DFT results

S4 Si3 Sn1 Te4 [P1] by r²SCAN+D3(BJ) => E_f -0.4 eV per atom
PbAl2ZrO6 [P-3m1] by PBEsol => E_f -2.6 eV per atom